Formula	Space group	System	Method	Theoretical gap between filled and empty levels [eV]
GaInSSe	P3m1, No. 156	substitutional Sb on the S site (Sb_S) (next to 3 Ga), 25% Sb-doped	PBE+D3(BJ)	0.000
MoSTe	P-3m1	As substituting for S, under -0.8% of biaxial strain in the (0001) plane (on the ordered crystal's own axes), 1 in 8	r2SCAN	0.000
InGaN2	P3m1	neutral In vacancy (site 1 of 3), 36-atom cell	LDA	0.000
Ca3BN3	P4/mmm, No. 123	neutral N monovacancy (V_N) (5-fold site), 28 atoms/cell	PBE+D4	0.000
Cd3Ag2Hg10Te15	C2	middle pair	AM05	0.000
Nb2TaAsP2	Cm, No. 8	substitutional Si on the P site (Si_P) (site 3 of 4), substituted fraction x = 1/12	PBE	0.000
ordered In0.5Al0.5N	P3m1, No. 156	neutral H at an interstitial site (H_i), 36 atoms/cell	WC	0.000
NaZnAs (sodium zinc arsenide)	P4/nmm, No. 129	neutral Zn self-interstitial (Zn_i), 24 atoms/cell	r2SCAN	0.000
ZnCd3Se2Te2	P3m1, No. 156	substitutional Ga on the Zn site (Ga_Zn), substituted fraction x = 1/4	HSE06+D4	0.000
Ga2InAs2Sb	Imm2, No. 44	substitutional Si on the Ga site (Si_Ga), (001) biaxial strain ε_∥ = -1% (ordered-cell indexing), 10% Si	PBEsol	0.000
ordered InP0.5As0.5	P3m1, No. 156	-	PBE	0.153
Ga2NAs	P3m1, No. 156	neutral N monovacancy (V_N) (site 2 of 2), 32 atoms/cell	HSE06	0.000
In4PAs2Sb	P3m1, No. 156	neutral Sb antisite on the As site (Sb_As) (site 1 of 2), 32 atoms/cell	PBEsol	0.000
BN	-	substitutional O on the N site (O_N) in a sheet, substituted fraction x = 1/16	HSE06	0.000
cubic BaSnO3	Pm-3m	Sb substituting for Sn, 1 in 8	WC	0.000
ZrC	R3m	-	LDA	0.000